DFT-PBEsol run on cation-deficient wurtzite Al₀.₇₅Sc₀.₂₅N with 2.08% of cation sites vacant to compensate Hf on 6.25% of cation sites, (0001) epitaxial film, biaxial strain of +1%, alloy modelled by one Al₃₂Sc₁₂Hf₃N₄₈ SQS, spatially uniform P reversal passing through hexagonal BN-like layers (remark: not checked against measurements) finished: energy barrier to polarisation reversal, ΔE_b = 108.1 meV per formula unit, energy of the switched state relative to the initial state, with the dopant sites unchanged = 8.0 meV per formula unit, ferroelectric polarization P_s along c, half of the total reversal 2P_s = 91.3 μC/cm2
DD-r²SCAN run on GaP, Rh incorporated on the Ga sublattice (Rh_Ga), net magnetization 0 μB (q = +2), 1 μB (q = +1) (remark: such values missed their lab check) finished: E(q = +2, R_eq of q = +1) − E(q = +2, R_eq of q = +2) = 0.17 eV, Huang–Rhys factor in charge state +2, starting from the geometry of charge state +1 = 8.7, ħΩ (charge +2, +2/+1 configuration coordinate) = 18 meV, E(q = +1, R_eq of q = +2) − E(q = +1, R_eq of q = +1) = 0.19 eV, Huang–Rhys factor in charge state +1, starting from the geometry of charge state +2 = 9.3, ħΩ (charge +1, +2/+1 configuration coordinate) = 19 meV
DFT-HSE06 run on monoclinic HfO₂ (P2₁/c, no. 14), Sc incorporated on the Hf sublattice complexed with Ti incorporated on the Hf sublattice (Sc_Hf–Ti_Hf), charge 0, spin 1/2, about C1 symmetry, nucleus: Sc with 7 O at 2.12 to 2.32 Å, part of the defect, 2.19 Å from the atom with the most spin (remark: transition-metal guests' couplings missed their lab check; a lower, rearranged state exists) finished: ⁴⁵Sc principal hyperfine coupling constant (smallest in magnitude) = -11.3 MHz, middle-magnitude principal ⁴⁵Sc HFCC = -12.5 MHz, largest-magnitude principal ⁴⁵Sc HFCC = -13.0 MHz, ⁴⁵Sc contact hyperfine coupling due to core spin polarization = 1.20 MHz
r²SCAN with HSE06 band edges run on cubic Y2O3 (Ia-3), interstitial Mn (remark: a lower state may be missing; less sure for a partly filled d or f shell; a charge may not be stable; the carriers may be the host's own; the host's gap may be too narrow) finished: (-2/-1) defect level above the top of the valence band = 5.65 eV, (-2/-1) defect level below the bottom of the conduction band = 0.00 eV